First-principles data

crystal; symmetry; case; functional; remark; formation energy [eV]
NiCo3Fe4; R-3m; neutral nickel vacancy, 32-atom cell, chemical potentials of the pure elements; r2SCAN meta-GGA; -; 1.3
Al3TiHf12; P4/mmm; neutral native hafnium interstitial, 32-atom cell, chemical potentials of the pure elements; r2SCAN meta-GGA; -; 3.4
Y6SiAs2Se3; C2/m; neutral Se-on-As antisite, 36-atom cell, from the pure elements; DFT (PBEsol); -; -0.6
RbAg3CdC6N6; P312; neutral Cd-on-Ag antisite, 34-atom cell, from the pure elements; HSE06 hybrid DFT; doubtful: it includes the strain energy of another functional's geometry; 1.2
YAgS2; C2/m; neutral Ag vacancy, 32-atom cell, from the pure elements; vdW-DF-cx; doubtful: it includes the strain energy of another functional's geometry; 1.0
Nb3Ti5C4; Cm; neutral boron interstitial, 24-atom cell, chemical potentials of the pure elements; r²SCAN+rVV10; -; -1.2
GaZn2Rh; P4/mmm; neutral rhodium-on-zinc antisite, 32-atom cell, chemical potentials of the pure elements; MACE-MPA-0 (machine-learned potential); -; -1.2
Ta3NbW2Ru2; Pmm2; neutral Ta vacancy (site 2 of 3), 32-atom cell, from the pure elements; r²SCAN+SOC; doubtful: it includes the strain energy of another functional's geometry; 4.3
BiSb5Se6Te3; P1; neutral antimony vacancy (site 1 of 5), 30-atom cell, chemical potentials of the pure elements; DFT-LDA; doubtful: it includes the strain energy of another functional's geometry; 2.1
Co2Fe3; I4/mmm; neutral cobalt-on-iron antisite (next to 8 Co), 25-atom simulation cell, Fe-rich chemical potentials; DFT (PBEsol); -; 0.4
ordered ZrPdCuGa0.5Al0.5; P-4m2; neutral gallium-on-aluminum antisite, 32-atom cell, chemical potentials of the pure elements; r2SCAN meta-GGA; -; 0.3
Cd3Mg3S2Se4; Cm; neutral selenium vacancy (site 4 of 4), 36-atom cell, chemical potentials of the pure elements; DFT-LDA; doubtful: it includes the strain energy of another functional's geometry; 3.7
AgZr4; I4/mmm; neutral zirconium-on-silver antisite, 25-atom simulation cell, Zr-rich chemical potentials; MACE-MPA-0 (machine-learned potential); -; 0.6
In3NPSb; Cm; neutral phosphorus-on-nitrogen antisite (site 2 of 2), 36-atom cell, chemical potentials of the pure elements; SevenNet-0 (machine-learned potential); -; -1.2
Al2AgMgSr; Imm2; neutral magnesium-on-strontium antisite, 25-atom cell, chemical potentials of the pure elements; PET-OMat-S (machine-learned potential); -; 1.4
Au2RhSc; P4/mmm; neutral scandium vacancy, 32-atom cell, chemical potentials of the pure elements; DFT (PBEsol); -; 4.0
ordered Mg0.4Cd0.6Se0.6Te0.4; Cm; neutral cadmium-on-tellurium antisite (next to 1 Cd and 3 Mg), 30-atom cell, chemical potentials of the pure elements; PET-OMat-S+D3(BJ) (machine-learned potential); -; 3.6
Pt3SrP; C2/m; neutral native platinum interstitial, 30-atom cell, chemical potentials of the pure elements; DFT (PBEsol); -; 1.2
HgSnCs2Br6; R-3; neutral cesium vacancy, 30-atom cell, chemical potentials of the pure elements; DFT (PBEsol); doubtful; 3.7
ordered Ga0.5Al0.5P0.75As0.25; P3m1; neutral phosphorus-on-aluminum antisite (next to 4 P), 32-atom cell, chemical potentials of the pure elements; HSE06 hybrid DFT; doubtful: it includes the strain energy of another functional's geometry; 3.4
Zn3Ni8Zr; P3m1; neutral zinc vacancy (next to 12 Ni and 4 Zn), 36-atom cell, chemical potentials of the pure elements; r²SCAN+rVV10; -; 2.1
Ni5AgTe8; I-4m2; neutral silver-on-tellurium antisite (next to 4 Ni), 28-atom cell, chemical potentials of the pure elements; r2SCAN meta-GGA; -; 1.5
La2Sn5; P2/m; neutral La vacancy (10-fold site), 28-atom cell, La-rich; MACE-MPA-0 (machine-learned potential); -; 3.1
ordered Sc0.5In0.5N; P1; neutral native scandium interstitial, 24-atom cell, chemical potentials of the pure elements; PET-OMAD-S (machine-learned potential); -; 1.0
Ge11C; C2; neutral Ge vacancy (site 3 of 6), 24-atom cell, Ge-rich; PET-OMAD-S (machine-learned potential); -; 0.5
ordered PbS0.75Se0.25; P2/m; neutral sulfur vacancy (site 2 of 3), 32-atom cell, chemical potentials of the pure elements; optB88-vdW; doubtful: it includes the strain energy of another functional's geometry; 2.6
YNi11Si; C2/m; neutral Si-on-Ni antisite (next to 8 Ni and 2 Si), 26-atom cell, from the pure elements; DFT (PBEsol); -; -1.3
Pt4MgCa2Si3; P-4m2; neutral silicon vacancy (5-fold site), 30-atom cell, chemical potentials of the pure elements; PET-OMAD-S (machine-learned potential); -; 2.1
ordered Ga0.6Al0.4P0.6Sb0.4; Cm; neutral copper interstitial, 30-atom cell, chemical potentials of the pure elements; HSE06 hybrid DFT; doubtful: it includes the strain energy of another functional's geometry; 1.9
HgCu2O4; I4_1/amd; neutral mercury vacancy, 28-atom cell, chemical potentials of the pure elements; DFT (PBEsol); -; 2.9
ordered Mg0.5Hg0.25Zn0.25S; P3m1; neutral fluorine interstitial, 32-atom cell, chemical potentials of the pure elements; PBEsol+D3; doubtful: it includes the strain energy of another functional's geometry; -2.2
Ga4Cu7Au3; P-1; neutral gold-on-gallium antisite (next to 4 Au and 6 Cu), 28-atom cell, chemical potentials of the pure elements; PET-OMat-S (machine-learned potential); -; 0.2